Simulation summary

| Crystal | Symmetry | Case | Theory | Remark | Result |
|---|---|---|---|---|---|
| Si(111), with one H on each top Si atom | - | etch step H2O2(g) → H2O (near the surface, with no covalent bond to it) + O (on its neighbour Si and the site's own Si), with the surface's Si-Si (the named bond) parted (the first reaction of H2O2 near the Si-Si back bond of (*Si)2Si(OH)2; once the site has reacted with 1 H2O), 1.15 nm² cell | transition-state theory on HSE06-D3(BJ)//r2SCAN+rVV10 | r2SCAN+rVV10 missed its lab check on barriers; another bond may react more easily | base-10 logarithm of the forward rate per unoccupied site in s⁻¹, from the gas at 1 Torr, 25 °C -7.5; base-10 logarithm of the forward rate per unoccupied site in s⁻¹, from the gas at 1 Torr, 250 °C -3.9; base-10 logarithm of the forward rate per unoccupied site in s⁻¹, from the gas at 1 Torr, 600 °C -1.7; log10 k (k in s⁻¹) at 25 °C, starting from the adsorbed state -4.2; log10 k (k in s⁻¹) at 250 °C, starting from the adsorbed state 2.6; log10 k (k in s⁻¹) at 600 °C, starting from the adsorbed state 6.2 |
| Al3Zr intermetallic | I4/mmm, tetragonal | W-on-Al substitution, D0_23-ordered, aluminum site at Wyckoff 4c | r2SCAN | - | ΔV_rel, 200-site supercell 4.4 Å3; nearest defect atom–Al distance 2.77 angstrom; Bader charge of the W defect atom -2.00 e |
| InGaZnO4 in the amorphous phase | - | O atom (neighbours Ga at 1.85 Å (which has 4 O), Zn at 1.95 Å (4 O), Zn at 2.09 Å (4 O); H at 1.96 Å; 1.96 Å from the defect) at interstitial H (charge 0; as H on metal; nearest metals Zn at 1.7 Å, Ga at 2.4 Å, In at 2.7 Å, Zn at 2.8 Å and Ga at 2.9 Å) | r2SCAN | a learned potential made the glass; the structure isn't a minimum in HSE06; this form is never the stable one in HSE06 | A_iso(¹⁷O) -66.0 MHz; ¹⁷O hyperfine tensor eigenvalue closest to zero -42.0 MHz; principal value of A(¹⁷O) with the second-largest magnitude -43.0 MHz; ¹⁷O hyperfine tensor eigenvalue of greatest magnitude -113 MHz |
| gaseous VCl3(NHMe)⁻ | - | triplet, anion of: trichloro(methylamido)vanadium | ωB97X-D3(BJ) | - | zero-point energy E_ZP 1.545 eV |
| solid Ti(C11H23N2)2Cl2 (C11H23N2 has SMILES CCCCC(=NC(C)C)[N-]C(C)C) | - | molecular crystal, space group Pccn, 4 formula units per primitive cell | rev-vdW-DF2 | this method missed its lab check on differences between like compounds; this functional's sublimation energies depend on the pseudopotentials | vibrationless sublimation energy Δ_subE at 0 K 168.0 kJ/mol; ΔH_sub(298 K) estimated as ΔE_static − 2RT 163.1 kJ/mol; negative of the intermolecular contribution to the lattice energy (−U_inter) 178.7 kJ/mol; molecular relaxation energy (gas-phase minimum minus isolated molecule at its crystal geometry) -10.6 kJ/mol |
| the reaction MoOF4* + H* → MoOF3* + HF* on Mo(110) | - | - | harmonic transition-state theory on RPBE//rev-vdW-DF2 | the saddle is only one stage's, and another may be higher; DFT didn't follow the whole path | log10 of the forward rate constant in site⁻¹ s⁻¹ at 200 °C and unit coverages -3.0; log10 of the forward rate constant in site⁻¹ s⁻¹ at 300 °C and unit coverages -0.2; log10 of the forward rate constant in site⁻¹ s⁻¹ at 400 °C and unit coverages 1.8; 300 °C reverse rate constant per site at unit coverages, log10(k/s⁻¹) 4.1 |
| monoclinic ZrO2(-111), hydroxylated (4.5 bridging OH per nm²) | - | reaction O-H* + Ru(EtCp)2 → O-Ru(EtCp)* + EtCpH (Ru(EtCp)2 = bis(ethylcyclopentadienyl)ruthenium) at a full inhibitor layer of trimethoxy(propyl)silane (bound by Si(nPr)(OMe)3 + H* → SiC5H13O2* + CH4O; 2.3 per nm²), in-plane cell area 1.33 nm², pressure of the gas 10 Pa | transition-state theory on ωB97M-V//r2SCAN+rVV10 | not checked against measurements; from a constrained structure, not a true saddle; with estimated vibrations | activation energy for reaction out of the adsorbed state from the Arrhenius equation at 250 °C 4.60 eV; log10(k/s⁻¹) from the adsorbed state at 250 °C -31.9; log10 of the reaction probability per surface collision at 250 °C -43.7 |
| SiClOCH(CH3)2(a) → SiOCH(CH3)2(a) + Cl(a) on the Si-terminated (111) face of TiSi2, Strukturbericht C54 | - | - | rev-vdW-DF2 | not checked against measurements | ΔE of reaction with adsorbates at infinite separation 0.28 eV |
| ordinary In–O bond in the vicinity of the interface of amorphous Al2O3 on amorphous In3GaZn2O8 | - | 1.7 Å into the amorphous In3GaZn2O8 from interface 1, total charge 0, reaction: among the atoms of In-O + HF, a step that breaks In-O, Zn-O, O-Al and O-H and forms Ga-F, In-O, In-O and O-H | r2SCAN | one path at one site in one model; a more direct path may be much lower; not checked against measurements | forward activation energy 0.73 eV; E_a,rev 1.64 eV |
| α-GaN | - | Cu interstitial, charge +1, atom: Ga with 4 N at 1.90 to 2.05 Å and 1 Cu at 2.37 Å, 2.4 Å from the defect | r2SCAN ΔSCF | such values missed their lab check, which had only other elements | E_B(Ga 2p) − E_B(Ga 2p, perfect crystal) 0.66 eV; initial-state Ga 2p binding-energy shift with respect to the pristine crystal 0.74 eV; final-state relaxation contribution to the Ga 2p BE shift from the perfect-lattice value -0.08 eV |
| the gas-phase ion-pair formation e⁻ + InHEt → InEt⁺ + H⁻ + e⁻ | - | - | CCSD(T)//ωB97X-D3(BJ) | not checked against measurements | thermochemical threshold E_th(0 K) 7.66 eV |
| Si-terminated NbSi2(10-12) surface with one Si atom at 1.9 Å depth replaced by Ge | - | - | RPBE on rescaled rev-vdW-DF2 geometries | the same calculation in rev-vdW-DF2 missed its lab check on pure metals | substitution energy of Ge for Si relative to bulk Ge and bulk Si 0.54 eV; solute segregation energy (zero at the corresponding site 4.1 Å deep, negative where this site is more stable) 0.08 eV |
| Al adatom on Al/Ti-terminated L10 TiAl(110) | - | non-reconstructed surface | RPBE | the same calculation in r2SCAN missed its lab check on pure metals' adatoms; uses lower magnetic states in which it wasn't relaxed | energy barrier to migration parallel to [1-10] 0.58 eV; diffusion activation energy parallel to [1-10], including the defect formation energy, for the stoichiometric crystal at 300 °C 1.56 eV; migration energy perpendicular to [1-10] 0.58 eV; activation energy for diffusion perpendicular to [1-10] (formation + migration), stoichiometric crystal at 300 °C 1.56 eV |
| amorphous phase of In-Ga-Zn-O with 3:1:2 cation stoichiometry | - | In atom (bonded to 5 O at 2.07 to 2.28 Å), undefected host, quenched structure no. 3 | r2SCAN with semicore states | such values missed their lab check, which had only other elements; a learned potential made the glass | ¹¹⁵In quadrupolar coupling constant C_Q -170 MHz |
| amorphous phase of In-Ga-Zn-O with 2:1:1 cation stoichiometry | - | In atom (bonded to 5 O at 2.05 to 2.48 Å), undefected host, quenched structure no. 4 | LAK on r2SCAN geometries | such values missed their lab check, which had only other elements; a learned potential made the glass | ¹¹⁵In quadrupolar coupling constant C_Q -294 MHz |
| cation-deficient wurtzite AlN with 2.08% of cation sites vacant to compensate Hf on 6.25% of cation sites | - | (0001) film, biaxial strain ε = +3%, one quasi-random cation arrangement in an Al44Hf3N48 cell | r2SCAN+rVV10 | this method missed its lab check | in-plane optical dielectric constant (perpendicular to c) 4.47; out-of-plane optical dielectric constant (parallel to c) 4.64 |
| initially bare bixbyite In2O3(111), after adsorbing 1.7 HBr per nm² | - | 1.78 nm² cell | r2SCAN+rVV10 | - | mean Bader charge before modification of surface O bonded to 1 H of the added atoms -1.24 e; mean atoms-in-molecules (AIM) Bader charge after the modification for surface O having 1 added H in its coordination shell -1.26 e; mean O–In back-bond length before modification, for back bonds that stay intact, surface O bonded to 1 of the added H 2.138 angstrom; mean bond distance from surface O carrying 1 added H to its back-bonded In neighbours, intact bonds, after modification 2.315 angstrom |
| amorphous SiO2 with a surface OH density of 4.1 nm⁻² | - | W atom (in F5W; bonded to 5 F, and to O of the surface) of reacted WF6 (split into F5W (on O) and F (on Si)), adsorption density 0.69 nm⁻² | PBEsol ΔSCF on r2SCAN+rVV10 geometries | its lab check passed, but had no case like this; one small patch, and a learned potential made the glass; the surface is metastable, as it has a lower form; its calibration, in a metal, may not carry over; other products may be lower; less sure, as electrons probably drifted into a level that the hole pulls down; functionals disagree widely; less sure for a transition metal in a compound | W 4f7/2 binding energy (referenced to the vacuum level of the adsorbate-free surface, calibrated to one measured line) 43.48 eV |
| a single Ni adatom at an A step (with a square microfacet) of Co(0001) | - | - | RPBE | the same calculation in r2SCAN+rVV10 missed its lab check on metal adatoms | adsorption energy at the base of the step, with respect to an isolated atom (negative means binding) -4.038 eV |
| indium zinc oxide (amorphous, 1 In per 3 Zn) | - | O atom (bonded to 1 In and 3 Zn; 3.16 Å from the defect) at an O vacancy holding one H (charge -1; as H on metal; the missing O was bonded to 1 In and 3 Zn; nearest metals Zn at 1.5 Å, Zn at 1.7 Å, Zn at 1.8 Å, Zn at 2.6 Å and Zn at 2.9 Å) | LAK on r2SCAN geometries | such values missed their lab check; a learned potential made the glass; metals trap two of the electrons, and in HSE06 such forms are almost never as stable as charge +1 | ¹⁷O quadrupolar coupling constant C_Q -0.95 MHz |
| hydroxylated m-HfO2(-111) with terminal and bridging OH coverages of 2.3 and 2.3 nm⁻² | - | O atom (bonded to H and S; donating an H bond to O) of intact adsorbed MeSO3H, adsorption density 0.76 nm⁻² | r2SCAN ΔSCF on r2SCAN+rVV10 geometries | its lab check passed, but had no case like this; at best metastable, as a reacted form is lower | O 1s binding energy (referenced to the vacuum level of the adsorbate-free surface, calibrated to one measured line) 539.86 eV; O 1s chemical shift referenced to the substrate's own O 1s line 4.65 eV; O 1s BE shift from the substrate line (initial-state part only) 3.13 eV; final-state relaxation term in BE(O 1s) − BE(substrate O 1s) 1.52 eV |
| zinc blende Si0.5Ge0.5 | - | Nb-on-Si substitution, ordered alloy, total magnetic moment 0 μB for q = +1 and 1 μB for q = 0 | DD-r2SCAN | - | (+/0) charge transition level above the VBM 0.00 eV; (+/0) charge transition level below the CBM 1.10 eV |
| isolated neutral Mg–Ge atom pair | - | lowest state identified, spin-unrestricted SCF | scalar-relativistic r2SCAN | - | spin-squared expectation value ⟨S²⟩ at 1.8 Å 2.15; spin-squared expectation value ⟨S²⟩ at 2 Å 2.17; spin-squared expectation value ⟨S²⟩ at 2.2 Å 2.18; spin-squared expectation value ⟨S²⟩ at 2.4 Å 2.20 |
| reaction [VO2(OH)2]⁻ + C4H6O6 ⇌ [VO2(C4H4O6)(H2O)]⁻ + H2O in aqueous solution | - | ligand, in any protonation state: L-tartrate | ωB97M-V/SMD//B3LYP-D4 with 12 explicit outer waters | not checked against measurements, and ωB97M-V/SMD's mean absolute error on binding constants is 1.8 log units | log K value for the reaction at 25 °C 4.5; standard molar Gibbs energy of reaction at 25 °C -25.9 kJ/mol |